formula & symmetry & case & functional & nearest-neighbour N–Al distance, charge state 0 [Å] & Δr(N) from the lattice site, q = 0 [Å] \\
\hline
InAl$_3$P$_4$ & P$\bar{4}$3m & N$_{\mathrm{P}}$ defect, alloy with an ordered atomic arrangement & HSE06 & 1.99 & 0.05 \\